Compound  Symmetry  Functional  Remark  Mixing energy relative to FePbO3 and SnPbO3 in the R-3 structure [meV/atom]
iron tin lead oxide FeSnPb2O6  R3, No. 146  rev-vdW-DF2  doubtful: it includes the strain energy of another functional's geometry  38.14